Q: What does r²SCAN+rVV10 give for the reaction GeH4 → GeH3* + H* (opening one of the surface's Si-O bonds) on dried amorphous SiO2, with strained, exposed Si and 1.4 free OH per nm² (1.45 nm² cell) (remark: one patch of a glass that a learned potential made; the slab has a lower form)?
A: The Bader partial charge on the reacting O atom in the transition-state structure is -1.60 e, the Bader partial charge on the reacting Si atom in the transition-state structure is 3.27 e, the Bader partial charge on the reacting Ge atom in the transition-state structure is 1.56 e and the Bader partial charge on the reacting H atom in the transition-state structure is -0.64 e.

Task: estimate the r²SCAN-D4//ωB97X-D3(BJ) result for dissociative electron capture by P(SH)2 in the gas phase giving P(SH) + SH⁻ (remark: not checked against measurements; a ground state's spin is unsure).
Answer: reaction threshold energy from thermochemistry at 0 K 0.54 eV

Q: What does r²SCAN + Landauer transport give for the FCC Ir (111)/C40 NbSi2 (0001) heterostructure (bottom layer first, 3 lower to 1 upper surface cells, strain at most 0.9%, close-packed rows parallel) (remark: this method missed its lab check on sharp joins of pure metals; an idealized interface)?
A: The specific resistance is 2.31 fΩ m², the mean electron reflection probability for incidence from the lower Ir is 86.8 %, the ⟨R⟩ from the top NbSi2 side is 28.3 % and the areal Landauer conductance is 0.2490 ×10¹⁵ S/m².

Q: What does DD-r²SCAN give for a Hg_Zr center in monoclinic ZrO2 (total magnetic moment 0 μB for q = 0 and 1 μB for q = -1, metastable configuration at q = 0) (remark: one charge is never the lowest (negative U))?
A: The (0/1-) defect level above the top of the valence band is 1.19 eV and the (0/1-) defect level below the bottom of the conduction band is 4.82 eV.

Task: estimate the r²SCAN+rVV10//rev-vdW-DF2 result for the surface reaction MoOCl4_ads → MoOCl3_ads + Cl_ads on Mo(110) with 5.3 × 10¹⁴ cm⁻² of preadsorbed NH (slab area 1.12 × 10⁻¹⁴ cm² per cell) (remark: the same calculation in rev-vdW-DF2 missed its lab check on clean surfaces' barriers; the layer rearranges into a higher form than its reference, and a lower one may exist; no saddle, as the path falls straight to the products; the top lies below the separated reactants or products).
Answer: highest energy on the proposed pathway, relative to the vapor-phase reactant -6.39 eV

Q: What does ωB97M-V//ωB97X-D3(BJ) give for the gas-phase conversion of NbBr5 to Nb(CH3O)Br4 via protonolysis by CH3OH with release of HBr (remark: this method missed its lab check on transition metals' reaction enthalpies)?
A: The heat of reaction ΔH at 298 K is -47.8 kJ/mol, the Gibbs free energy of reaction at 100 °C and 1 bar is -50.1 kJ/mol, the Gibbs free energy of reaction at 200 °C and 1 bar is -50.6 kJ/mol, the Gibbs free energy of reaction at 300 °C and 1 bar is -51.1 kJ/mol and the Gibbs free energy of reaction at 400 °C and 1 bar is -51.7 kJ/mol.

Q: What does harmonic transition-state theory on RPBE//rev-vdW-DF2 give for the reaction Ru(PhEt)(chd)* → Ru(cyclo[C(CHCH3)CHCHCHCHCH])(chd)* + H* on Ru(0001) precovered with 0.6 PhEt per nm² (1.59 nm² cell, PhEt: ethylbenzene, chd: 1,3-cyclohexadiene) (remark: may be too fast, as any rise to the separated fragments isn't counted; the reactant is unbound in this method, so this means little)?
A: The log10 of the rate constant of the forward reaction in s⁻¹ at 200 °C is 9.3, the log10 of the rate constant of the forward reaction in s⁻¹ at 300 °C is 10.0 and the log10 of the rate constant of the forward reaction in s⁻¹ at 400 °C is 10.5.

Q: What does RPBE on rescaled r²SCAN geometries give for a free-standing 0.18 nm thick (010) film of Ni2Si (space group Pnma) (1 atomic layer, 300 K, current along [100]) (remark: not checked against measurements)?
A: The width-normalised ballistic conductance for a chemical potential shift of -0.2 eV is 3.59 G₀/nm, the width-normalised ballistic conductance for a chemical potential shift of -0.1 eV is 3.00 G₀/nm, the width-normalised ballistic conductance for a chemical potential shift of +0.1 eV is 3.17 G₀/nm and the width-normalised ballistic conductance for a chemical potential shift of +0.2 eV is 3.39 G₀/nm.

Task: estimate the HSE06 ΔSCF on r²SCAN+rVV10 geometries result for a surface Ga atom (bonded to 4 O, and to N of the adsorbate; 0.8 Å below the adsorbate-free surface's top heavy atom) beside reacted Sn(NMe2)4 (turned into C8H25N4Sn (with H from the slab, on Ga and O)) on OH-terminated amorphous InGaZnO4 (6.9 OH nm⁻²) (surface concentration Γ = 0.86 nm⁻²) (remark: its lab check passed, but had no case like this; one small patch, and a learned potential made the glass; the surface is metastable, as it has a lower form; its calibration, in a metal, may not carry over; other products may be lower).
Answer: Ga 2p3/2 core-electron binding energy (CEBE) from the adsorbate-free substrate's vacuum level on a scale anchored to one measured line 1122.20 eV

Q: What does DFT (r2SCAN) give for Ta (space group Im-3m, no. 229) ([110] compression with full transverse and shear relaxation)?
A: The σ_true (compression positive) at compressive strain ε = 0.8% is 1.43 GPa, the σ_true (compression positive) at compressive strain ε = 2% is 3.64 GPa, the σ_true (compression positive) at compressive strain ε = 4% is 6.98 GPa, the σ_true (compression positive) at compressive strain ε = 6% is 9.22 GPa, the σ_true (compression positive) at compressive strain ε = 8% is 10.8 GPa and the σ_true (compression positive) at compressive strain ε = 10% is 12.5 GPa.

Q: What does harmonic transition-state theory on rev-vdW-DF2 give for the reaction TaH3(Cp)* → TaH2(Cp)* + H* on N-terminated ε-TaN(10-11) (remark: this method missed its lab check on barriers)?
A: The log10 of the rate constant of the forward reaction in s⁻¹ at 200 °C is 7.9, the log10 of the rate constant of the forward reaction in s⁻¹ at 300 °C is 8.9, the log10 of the rate constant of the forward reaction in s⁻¹ at 400 °C is 9.6 and the log10 of the reverse rate coefficient in s⁻¹ per surface site at 300 °C, for unit coverages of the reacting species is 4.4.

Task: estimate the hybrid DFT (HSE06) result for the O_C-O_i associate in 4H-SiC (lowest-energy structure taken separately for each charge) (remark: its two charges lie on unlike sites or axes; not checked against measurements).
Answer: ε(+2/0) − E_VBM at ΔV/V = -1.5% (hydrostatic) 0.453 eV, ε(+2/0) − E_VBM at ΔV/V = +1.5% (hydrostatic) 0.430 eV, defect level E(+2/0) − E_v, (001) biaxial strain of -2% 0.190 eV, defect level E(+2/0) − E_v, (001) biaxial strain of +2% 0.519 eV, ε(+2/0) − E_VBM for the lowest-energy orientation under [100] uniaxial stress at -1% strain 0.394 eV and ε(+2/0) − E_VBM for the lowest-energy orientation under [100] uniaxial stress at +1% strain 0.466 eV

Task: estimate the DFT (r2SCAN) result for an O atom (bonded to 1 In, 1 Ga and 2 Zn; 3.59 Å from the defect) at interstitial H (charge -1; as H on metal; nearest metals In at 1.8 Å, In at 2.0 Å, Ga at 2.1 Å, In at 2.6 Å and In at 3.5 Å) in amorphous In-Ga-Zn oxide (In:Ga:Zn = 4:2:3) (remark: such values missed their lab check; a learned potential made the glass; usually not the lowest form at this charge).
Answer: ¹⁷O quadrupole coupling C_Q (eQV_zz/h) 2.81 MHz and EFG tensor asymmetry 0.63

Q: What does r²SCAN+rVV10 give for Lu-substituted wurtzite GaN (8.33% cation-site substitution) (zero pressure, one Ga44Lu4N48 SQS)?
A: The (Z*_11 + Z*_22)/2 of Ga, mean, with axis 3 along c is 2.65 e, the mean Born effective charge of gallium parallel to the c axis is 2.78 e, the (Z*_11 + Z*_22)/2 of Lu, mean, with axis 3 along c is 2.81 e, the mean Born effective charge of lutetium parallel to the c axis is 3.15 e, the (Z*_11 + Z*_22)/2 of N, mean, with axis 3 along c is -2.67 e and the mean Born effective charge of nitrogen parallel to the c axis is -2.81 e.

Task: estimate the r²SCAN on HSE06 geometries result for the Ti_Hf-H_i associate in baddeleyite-type HfO2 (charge 0, spin 1/2, about C1 symmetry, nucleus: Hf with 7 O at 2.04 to 2.24 Å, 3.51 Å from the atom with the most spin) (remark: hardly checked against measurements for such a metal; the isotropic part lacks core polarization).
Answer: ¹⁷⁷Hf isotropic hyperfine parameter a_iso 5.31 MHz and ¹⁷⁷Hf dipolar HFC A_dip (A∥ = A_iso + 2A_dip) 0.17 MHz

Q: What does r²SCAN-D4/SMD//B3LYP-D4 with 12 explicit outer waters give for [MoCl4(H2O)2] + Cl⁻ = [MoCl5(H2O)]⁻ + H2O in water (remark: the same calculation in ωB97M-V/SMD missed its lab check; the method's mean absolute error on like measurements is 1.9 log units)?
A: The log₁₀ K_bind (25 °C) is -4.2.